Calculated properties

At the PBEsol (partly with r2SCAN force constants) + T-matrix and Boltzmann transport level, an interstitial Mg atom in 3C-SiC (space group F-43m) (charge +2, no free-carrier scattering, 1e20 defects/cm³) (remark: the same calculation in r2SCAN missed its lab check on dopants that give free carriers; the defect's scattering is probably a little low; may not be converged in the phonon mesh) shows a lattice thermal conductivity at room temperature with defect scattering from force-constant changes only (defect mass neglected) of 286 W/(m K).